First-principles data

When a 6-atom In cluster on α-cristobalite SiO2(101) with 2.4 OSiMe3 and 2.4 OH per nm² (unreacted with the surface) is calculated with PBEsol (remark: the same calculation in r2SCAN+rVV10 missed its lab check; may include a change of the surface itself), the ΔE(upright or heaped − flat-lying) is -0.43 eV. We ran r2SCAN with semicore states on an O atom (bonded to 3 Ga at 1.84 to 1.96 Å) in amorphous Ga-Zn oxide (Ga:Zn = 1:2) (defect-free, quenched sample 4) (remark: such values missed their lab check; a learned potential made the glass) and found that its nuclear quadrupole coupling constant C_Q of ¹⁷O is 3.97 MHz. We ran r2SCAN ΔSCF on r2SCAN+rVV10 geometries on an N atom (in C8H26HfN4; bonded to 2 C and Hf; one of 2 alike) of reacted Hf(NMe2)4 (turned into C8H26HfN4 (with H2 from the slab, on O)) on AlN(0001) with three OH and one H$_{2}$O per four outermost Al atoms, one on each (surface concentration Γ = 1.00 nm⁻²) (remark: its lab check passed, but had no case like this; the slab has an unscreened polarization field; the surface is metastable, as it has a lower form; the slab's own field lowers the top's lines by roughly 0.55 eV against the substrate's; other products may be lower) and found that its binding energy E$_{b}$ of the nitrogen 1s level with respect to the vacuum level of the surface without adsorbates (calibrated to one measured line) is 403.64 eV, its N 1s core-level shift with respect to the substrate line is 1.85 eV and its N 1s XPS shift due to initial-state effects, measured from the substrate's own peak is 1.33 eV. When Cu on La's site in hexagonal La2O3 in P-3m1 (net spin 2 μB at charge +2 and 1 μB at charge +1) is calculated with DD-r2SCAN (remark: it has rearranged away from the named sites; the same atoms are lower as another defect; the host also self-traps holes; from an extrapolated curve; such barriers missed their lab check, and real ones can be far lower), the classical barrier for hole capture at charge state +1 (configuration-coordinate diagram) is 0.00 eV and the E$_{b}$ (Marcus), hole capture, q = +1 is 0.00 eV. When SiMe4 adsorbed on aminated monoclinic HfO2(001), with 3.8 bridging NH2 and 3.8 bridging OH per nm² (associative (non-dissociative) adsorption at 0.95 nm⁻²) is calculated with r2SCAN+rVV10 (remark: the surface is metastable, as it has a lower form), the adsorbate net charge from Bader analysis is -0.01 e and the vacuum-level change caused by the adsorbate is -0.06 eV. We ran HISS on the C interstitial (C$_{i}$) in monoclinic zirconia in No. 14 (spin magnetic moments of 1 and 0 μB in charge states +3 and +2, respectively, metastable in charge state +3) (remark: one charge is never the lowest (negative U); such values missed their lab check) and found that its vertical emission energy for radiative electron capture at charge state +3 is 2.90 eV. When Si–N bond cleavage in the silicon nitride cluster model Si(NH$_{2}$)F$_{2}$-NHSiH$_{3}$ by two HF molecules in aqueous solution (extra explicit H2O: 3, etchant: 1 mol/L, preassociated, mechanism: associative) is calculated with ωB97M-V/SMD//B3LYP-D4 (remark: this method missed its lab check), the ΔG of the product complex vs. separated reactants (25 °C) is -123.8 kJ mol⁻¹. We ran r2SCAN on cleavage through a sheet of Mn on Cu sites in the (111) plane of copper (Cu) in No. 225 (9.04 Mn atoms/nm² (1 per 2 primitive surface cells), charge-neutral supercell, cleaved between atomic layers 2.06 Å apart) (remark: not checked against measurements) and found that its relaxed work of separation W$_{sep}$ (both surfaces combined) is 3.07 J/m2. We ran r2SCAN-D4/SMD//B3LYP-D4 with 12 explicit outer waters on [Ni(HO$_{2}$)(H$_{2}$O$_{2}$)(O$_{2}$)(H$_{2}$O)$_{3}$](aq) + e⁻ ⇌ [Ni(HO$_{2}$)$_{3}$(H$_{2}$O)$_{3}$]⁻(aq) (ligand, in any protonation state: peroxide) (remark: the method's mean absolute error on like measurements is 0.30 V; a ligand is largely a radical, so the oxidation state is only formal) and found that its standard electrode potential relative to the standard hydrogen electrode (SHE) is 0.54 V. We ran r2SCAN on Au migration by the interstitial mechanism in NbC in Fm-3m (remark: not checked against measurements) and found that its activation energy for migration in three dimensions is 3.64 eV, its transition-state solution energy of Au, highest saddle, vs. elemental bulk Au is 12.26 eV, its energy of the true interstitial relative to the lowest-energy configuration, in which it occupies a host site is 1.77 eV and its activation energy for migration as a true interstitial, with no stop on a host atom's site is 1.87 eV. When the band of the twist of NH2 bonded to Hf and Si (one mode per cell) at the reacting site after the step N-H* + HfCl4 → N-HfCl3* + HCl on NH$_{2}$/NH-terminated amorphous Si$_{3}$N$_{4}$ (4.3 NH$_{2}$/nm², 4.3 NH/nm²) (computational cell 1.2 nm² in area) is calculated with rev-vdW-DF2 (remark: not checked against measurements; one small patch, and a learned potential made the glass; the product may have lower forms), the IR intensity per cell with the field normal to the surface is 0.1 km/mol. We ran LAK on r2SCAN geometries on an In atom (bonded to 6 O at 2.12 to 2.30 Å) in non-crystalline In–Ga–Zn oxide with [In]:[Ga]:[Zn] = 3:1:1 (defect-free, melt-quenched sample 7) (remark: such values missed their lab check, which had only other elements; a learned potential made the glass) and found that its C_Q(¹¹⁵In) is 221 MHz. When an intermediate of the gas-phase ligand exchange Ni(acac)2 + AlH(CH3)2 → NiH(acac) + Al(acac)(CH3)2 (triplet, with both the old and the new bonds; acac: acetylacetonate) is calculated with PBE0-D3(BJ)//ωB97X-D3(BJ) (remark: not checked against measurements; a ground state's spin is unsure), the relative enthalpy at 298 K (vs. separated reactants) is -149.4 kJ mol⁻¹. When the Ti–Zn complex (Ti$_{Ga}$–Zn$_{Ga}$) in monoclinic gallium oxide (charge +1, spin 1/2, on the Ga site with 4 O at a mean 1.84 Å and the Ga site with 6 O at a mean 2.00 Å, about C1 symmetry, nucleus: Ti with 6 O at 1.81 to 2.14 Å, part of the defect, 4.65 Å from the atom with the most spin) is calculated with r2SCAN on HSE06 geometries, the net spin within the atom's Voronoi cell is -0.001 electrons. When an O atom (bonded to 2 In and 1 Zn; 3.36 Å from the defect) at interstitial H (charge +1; as a hydroxyl; nearest metals Zn at 2.3 Å, Zn at 2.4 Å, In at 2.7 Å, Zn at 2.9 Å and In at 2.9 Å) in amorphous In-Zn oxide (In:Zn = 2:1) is calculated with r2SCAN (remark: not checked against measurements; a learned potential made the glass; without the cell's charged background, about 0.2 eV higher per unit of positive charge; with the core hole its sign may differ), the O 1s BE shift (initial state only) vs. mean O BE of the defect-free film is -0.04 eV and the O 1s BE shift (initial state only, same atom, defective minus pristine) is 0.01 eV. When the gas-phase insertion SiH(N(CH3)2)3 + GeH2 → CH3N(CH3)Si(GeH3)(N(CH3)2)N(CH3)CH3 is calculated with ωB97X-D3(BJ), the length of the first reactant's silicon–hydrogen bond undergoing reaction is 1.49 Å, the Mayer bond order in reactant 1 of the Si–H bond involved in the reaction is 0.97 and the Si Hirshfeld charge (first reactant) is 0.41 e. We ran HSE06 on an O vacancy in amorphous In-Ge oxide (In:Ge = 5:1) (mean over 6 sites with 2 In + 1 Ge around the O site) (remark: a learned potential made the glass; probably too shallow; leaves out levels buried in the valence band; some of its traps are shallow in r2SCAN, and may ionise in a larger cell) and found that its filled Kohn-Sham defect level relative to the conduction band minimum, charge 0 is -1.43 eV. We ran HSE06+rVV10 on r2SCAN+rVV10 geometries on lone cadmium atom on a free-standing one-layer 1T-SnS$_{2}$ membrane with one missing S atom in the top face (remark: not checked against measurements; may not be converged; a lower state that displaces an atom of the sheet isn't counted) and found that its penetration barrier through the sheet from the most stable site is 1.62 eV. When S_O near the a-HfO$_{2}$/monolayer MoS$_{2}$ interface (0.9 Å into the amorphous HfO2 from interface 2, at a site bonded to 3 Hf, Fermi level at the VBM of monolayer MoS2, against orthorhombic S8 and O2 molecules) is calculated with HISS (remark: one site in one model; a nearby site is lower; a lower state of another sort isn't counted; includes a wider rearrangement of the stack; not checked against measurements), the E$_{f}$ (q = +2) is -0.63 eV. When the band of the symmetric Ge-H stretch of GeH3 bonded to Ge (one mode per cell) at the reacting site after the step Ge2H6(g) → Ge2H5* + H* (at the two atoms of one dimer (bare Si and bare Si)) on otherwise H-passivated Si(001)-(2×1) surface (computational cell 2.4 nm² in area) is calculated with rev-vdW-DF2 (remark: not checked against measurements; the product may have lower forms), the IR intensity per cell with the field normal to the surface is 7.1 km/mol. We ran optB86b-vdW on r2SCAN geometries on dissolved Mo in dinickel silicide (Ni$_{2}$Si) in No. 62 (Δμ$_{i}$ ≤ 0 and vacancy E$_{f}$ ≥ 0 as the only bounds on the rich limits, no limits from other compounds) (remark: the same calculation in r2SCAN missed its lab check) and found that its Ni-rich equilibrium activation enthalpy of diffusion via V_Ni, with its most stable site as the zero of energy is 2.81 eV and its activation energy for Ni-vacancy-mediated diffusion at equilibrium under Si-rich conditions, referenced to the most stable site is 2.00 eV. When an isolated Pt adatom on strained Ta(110) (in-plane ε$_{xx}$ = ε$_{yy}$ = −3%) is calculated with r2SCAN+rVV10, the distance to the closest Ta atom at the transition state for the easiest surface hop is 2.48 Å, the height above the topmost atom of the clean surface at the saddle point of the lowest-barrier hop is 1.92 Å, the q$_{Bader}$(TS), lowest-barrier hop is -1.00 e and the abs(m$_{s}$) of the adatom from Hirshfeld partitioning, saddle point of the lowest-barrier hop is 0.00 μ_B. When the reaction O-HfCl3* + H2O → O-HfCl2(OH)* + HCl (co-reactant's ligand exchange; following O-H* + HfCl4 → O-HfCl3* + HCl; the grafted Hf is bonded to one O and two OH of the surface) on hydroxylated α-Al$_{2}$O$_{3}$ substrate, (0001) face, bridging OH site density 15.3 nm⁻² (slab model with a 1.37 nm² lateral cell) is calculated with RPBE//r2SCAN+rVV10 (remark: r2SCAN+rVV10 missed its lab check on barriers), the activation energy (largest minimum-to-saddle rise) is 0.69 eV, the relative energy of the transition state (zero = separated reactants) is 0.36 eV and the reverse reaction barrier, largest minimum-to-saddle-point rise is 0.22 eV. We ran detailed balance with unit sticking on optB88-vdW//rev-vdW-DF2 on H2O2 adsorbed on Co(0001) (remark: the same calculation in rev-vdW-DF2 missed its lab check on binding energies; some starts fell apart, so it may be short-lived) and found that its base-10 logarithm of the desorption rate constant in s⁻¹ at 200 °C is 9.4, its base-10 logarithm of the desorption rate constant in s⁻¹ at 300 °C is 10.3 and its base-10 logarithm of the desorption rate constant in s⁻¹ at 400 °C is 11.0.